## Pd2ZnCu3 (P-3m1)
WC results
mean density of states in a window of roughly ±0.4 eV centred on EF: 0.356 states/eV per atom

## SnSSe (I41md), neutral H interstitial, 24-atom cell, from the pure elements
DFT (LDA) results
defect formation enthalpy ΔHf: -0.03 eV

## CsRbH4P2O8 (Pm)
DFT (PBE) results
remark: doubtful
mh* (harmonic average over directions): 5.177 m₀

## Al2SeS, P substituting for Se in a sheet, 1 in 9
PBE+D3(BJ) results
largest atomic spin magnetic moment: 0.184 Bohr magnetons

## CrCuTe2 (P-4m2)
rev-vdW-DF2 results
theoretical Eg: 0.00 eV

## Al4CuRu (P4/nmm), Ru-site Mn, 1 in 4
DFT (r2SCAN) results
remark: doubtful
cell spin magnetic moment: 3.864 Bohr magnetons

## TaS2 (tantalum(IV) sulfide), two-dimensional crystal
DFT (PBE) results
WF: 5.02 eV

## BeMgO2(11-20) surface (P3m1), 4.5 Å film
HSE06@PBE results
IP: 6.80 eV

## InAl2P2As (P3m1)
SevenNet-0 (machine-learned potential) results
ΔEf: -0.44 eV atom⁻¹

## NiAs-type SnPt(10-10) surface (P63/mmc), 10.7 Å film
DFT (PBEsol) results
remark: doubtful
WF: 4.45 eV

## ordered MgHfZr0.5Ti0.5O5 (Cm)
DFT (PBE) results
remark: doubtful: it includes the strain energy of another functional's geometry
ΔEf: -3.20 eV atom⁻¹

## Ni2IrRuPt4Si8 (Cm)
DFT (r2SCAN) results
mean density of states in a window of roughly ±0.4 eV centred on EF: 0.245 states/eV per atom

## RhPt (P4/mmm), (110) surface, 5.8 Å film
revPBE results
remark: doubtful: it includes the strain energy of another functional's geometry
γ_surf: 1.84 J m-2

## Ti2SiGe (P21/m), (010) surface, 7.3 Å film
DFT (PBEsol) results
mean NN distance: 2.479 Å
slab thickness between the outermost nuclei: 5.879 Å
closest atom–atom distance: 2.365 Å

## HfTi2N3 (Immm)
DFT (PBE) results
mean density of states in a window of roughly ±0.4 eV centred on EF: 0.427 states/eV per atom

## RbAlO2 (rubidium aluminate) (Pna21)
SevenNet-0 (machine-learned potential) results
Hill-averaged shear modulus GH: 30.99 GPa
polycrystalline Young's modulus (Hill): 78.92 GPa

## Ga7Te10 (R32), neutral Te vacancy (site 1 of 5), 34-atom cell, Te-rich
optB88-vdW results
remark: doubtful: it includes the strain energy of another functional's geometry
defect formation enthalpy ΔHf: 1.78 eV

## Mo (molybdenum), substitutional W impurity, 12.5% W
DFT (PBEsol) results
mean density of states in a window of roughly ±0.4 eV centred on EF: 0.637 states/eV per atom

## ordered MgSn0.5Si0.5N2(100) surface (I-4), 7.1 Å film
DFT (PBE) results
WF: 5.40 eV

## ordered Ga0.5Al0.5As (Cm)
HSE06@PBE results
theoretical Eg: 1.89 eV

## CdI2-type palladium ditelluride(11-20) surface, 10.1 Å film
DFT (r2SCAN) results
WF: 4.82 eV

## Al2CdTe4 (I41/amd), Cd-site Ga, 1 in 4
hybrid DFT (HSE06) results
remark: doubtful: a missing or small moment may come from starting with too little spin, or none
cell spin magnetic moment: 0.000 Bohr magnetons
largest atomic spin magnetic moment: 0.000 Bohr magnetons

## MgSiAsP (I212121)
optB88-vdW results
average volume per atom: 22.5 Å^3/atom

## CoFe2Mn(110) surface (P4mm), 3.9 Å film
MEAM (force field) results
γ_surf: 1.93 J m-2

## alpha-vanadium(V) oxide, neutral vanadium vacancy defect, 28-atom cell, V-rich
PBE+D3(BJ) results
remark: doubtful
defect formation enthalpy ΔHf: 10.70 eV

## MnC2O6 (P21/c), two-dimensional crystal, 2 layers
PBE+D3(BJ) results
IP: 8.43 eV

## Li3N (P6/mmm), Mn substituting for Li (2-fold site), under +1% of biaxial strain in the (0001) plane, 1 in 24
DFT (PBEsol) results
lattice constant a: 3.645 Å
c lattice constant: 3.840 Å
mean dopant–neighbour distance over the 2 closest atoms: 1.880 Å
change in cell volume per atom: -0.129 %

## ordered Ga0.5Al0.5As0.5Sb0.5(11-20) surface (P3m1), 6.3 Å film
DFT (PBE) results
theoretical Eg: 0.63 eV

## ordered ZnSe0.2Te0.8(11-20) surface (R3m), 6.4 Å film
DFT (r2SCAN) results
γ_surf: 0.34 J m-2

## RuVO4 (P21/c), (010) surface, 4.8 Å film
DFT (PBEsol) results
γ_surf: 1.08 J m-2

## TiGeO4 (Cmmm), neutral Ti vacancy, 24-atom cell
PBE0 results
remark: doubtful: the moment doesn't fit the electron count, so bands are partly filled on this k-mesh
theoretical maximum bandgap in the neighbourhood of the Fermi energy: 2.316 eV
theoretical HOMO-LUMO gap: 0.000 eV
cell spin magnetic moment: 3.749 Bohr magnetons
largest atomic spin magnetic moment: 0.660 Bohr magnetons

## B2AsSb (P-4m2), As-site Sn, 1 in 8
DFT (PBE) results
lattice constant a: 3.590 Å
c lattice constant: 5.084 Å
mean dopant–neighbour distance over the 4 closest atoms: 2.286 Å
change in cell volume per atom: 1.552 %